Computed values

We ran PET-OMat-S+D3(BJ) (machine-learned potential) on a two-dimensional (2D) nanosheet of In3Ga3Se2Te4 [Cm, No. 8] (2L) and found that its cleaving energy is 0.29 J m⁻².

When a two-dimensional (2D) nanosheet of InSbSTe2 [R3m, No. 160] (1-layer slab) is calculated with PBE+D3(BJ) (remark: doubtful), the valence band maximum below the vacuum level is 5.27 eV.

When the (11-20) Zn4SSeTe2 surface [P3m1, No. 156] (film thickness 8.2 Å) is calculated with DFT (PBEsol), the average nearest-neighbour interatomic distance is 2.415 angstrom, the slab thickness between the outermost nuclei is 6.981 angstrom and the closest atom–atom distance is 2.239 angstrom.

When NbMo2 [P-3m1, No. 164] is calculated with revTPSS (remark: doubtful: it includes the strain energy of another functional's geometry), the formation energy per atom is -0.07 eV/atom.

We ran DFT (PBE) on Rh2Co4Ni [Imm2, No. 44] and found that its formation energy per atom is 0.05 eV/atom.

When Ga3Al2As5 [Cm, No. 8] is calculated with PBE+D3 (remark: doubtful: it includes the strain energy of another functional's geometry), the formation energy per atom is -0.42 eV/atom.

We ran DFT (PBE) on Pd2AuAgCu2Sn2 [Pm, No. 6] and found that its average distance between Pd and its 12 nearest neighbours is 2.887 angstrom and its average distance between Au and its 12 nearest neighbours is 2.869 angstrom.

We ran DFT (PBE) on the (110) CsCl-type CoAl surface (film thickness 6.0 Å) and found that its N(E) within ~0.2 eV of E_F is 0.899 states/eV per atom.

When a sheet of Pb6SnGeI16 is calculated with PBE+D3 (remark: doubtful: it includes the strain energy of another functional's geometry), the formation energy per atom is -0.80 eV/atom.

When the point defect Se_S (next to 1 Cd and 3 Zn) in CdZnS2 [P3m1, No. 156] (substitution level 1/18) is calculated with DFT (PBEsol), the substitution energy is 0.16 eV.

When the (110) InSb surface (film thickness 4.6 Å) is calculated with DFT (PBEsol), the electron affinity is 3.77 eV. Experiment gives it an electron affinity of 4.59 eV (single crystal, (110) face, photoelectric threshold minus gap).

When the (0001) surface of Ni2O3 [R-3c] (6.6 Å film) is calculated with DFT (r2SCAN), the magnetization M is 0.40 μ_B/atom.

We ran DFT (LDA) on the point defect W_Nb in NbCo3 [P63/mmc, No. 194] (substitution level 1/6) (remark: doubtful: the average over energy may be far from the value at the Fermi level itself, and can even change the other way) and found that its N(E) within ~0.4 eV of E_F is 1.109 states/eV per atom.

We ran HSE06+D3(BJ) on the (001) rock salt BaSe surface [Fm-3m, No. 225] (film thickness 6.6 Å) and found that its valence band maximum below the vacuum level is 4.72 eV. Experimentally, BaSe (cubic, Fm-3m) has an ionisation energy of 4.7 eV (298 K, photoelectric threshold).

We ran MS2 on Pb4GeSeTe4 [R3m, No. 160] (remark: doubtful) and found that its electron effective mass m* is 0.13 m₀.

When orthorhombic NiSi [Pnma, No. 62] is calculated with PBE+D2, the N(E) within ~0.2 eV of E_F is 0.258 states/eV per atom.

When the point defect Pb_Ga in 2H-GaAs (substitution level 1/24) is calculated with PET-OMat-S (machine-learned potential), the substitution energy is 1.41 eV.

We ran optB88-vdW on Pt6LiPd3 [Pm, No. 6] (remark: doubtful: it includes the strain energy of another functional's geometry) and found that its mixing energy relative to Pt3Pd2 and Pt3Li2 in the R-3m structure is -25.36 meV per atom.

We ran WC on the point defect Ga_C in SiCO4 [P21, No. 4] (substitution level 1/4) and found that its calculated maximum gap around the Fermi energy is 5.197 eV and its calculated occupied-unoccupied gap is 0.000 eV.

We ran DFT (r2SCAN) on the point defect La_Zr in HfZrO4 [Cmmm, No. 65] (substitution level 1/4) (remark: doubtful) and found that its calculated maximum gap around the Fermi energy is 4.402 eV.

When the (010) surface of Pt2Mo-type VNi2 [Immm] (7.1 Å film) is calculated with PET-OMat-S (machine-learned potential), the γ_surf is 2.81 J m⁻².

When the point defect Ga_Si (site 1 of 2) in α-Si3N4 [P31c, No. 159] (substitution level 1/12) is calculated with DFT (PBEsol), the cell length a is 7.848 angstrom, the c is 5.654 angstrom, the doped-site bond distance d_avg, averaged over the 4 nearest neighbours is 1.878 angstrom and the relative change in mean atomic volume is 2.108 %.

We ran MACE-MPA-0 (machine-learned potential) on the point defect C_i^× in W3MoSi8 [P2/m, No. 10] (vs. pure elements, 24 atoms/cell) and found that its defect formation energy is 3.88 eV.

When Cl substituting for O in Ba2ZrSnO6 [Fm-3m] (1 in 24) is calculated with DFT (PBE), the substitution energy is 4.97 eV.

We ran MS2 on OsFe3B4 [Pm, No. 6] and found that its magnetization M is 0.64 μ_B/atom.

We ran r2SCAN+SOC on ThAl3 [P63/mmc, No. 194] and found that its N(E) within ~0.4 eV of E_F is 0.464 states/eV per atom.

When the point defect V_Sc^× in NaCl-type ScS (cell size N_atoms = 32) is calculated with DFT (PBE), the mean outward displacement of first-shell atoms from the defect site is -0.009 angstrom and the largest host-atom relaxation distance is 0.010 angstrom.

When a two-dimensional (2D) nanosheet of GeSb2Te4 is calculated with DFT (r2SCAN) (remark: doubtful), the valence band maximum below the vacuum level is 4.58 eV.

We ran PBE+D3(BJ) on the point defect As_S (next to 3 In) in InGaSSe [P3m1, No. 156] (substitution level 1/8) and found that its cell length a is 3.846 angstrom, its c is 15.90 angstrom, its doped-site bond distance d_avg, averaged over the 3 nearest neighbours is 2.572 angstrom and its relative change in mean atomic volume is -0.102 %.

When the (100) Ti5NbN6 surface [C2/m, No. 12] (film thickness 6.4 Å) is calculated with MACE-MPA-0 (machine-learned potential), the γ_surf is 1.35 J m⁻².

We ran DFT (PBE) on a neutral Si-on-Ge antisite in Sn2GeSiO8 [P2/m] (48-atom cell, from the pure elements) (remark: doubtful: it includes the strain energy of another functional's geometry) and found that its defect formation energy is -3.01 eV.

We ran DFT (r2SCAN) on the point defect Te_Se^× in TeSe2 [P43212, No. 96] (24-atom host supercell, Se-rich regime) (remark: doubtful: it includes the strain energy of another functional's geometry) and found that its defect formation energy is -0.23 eV.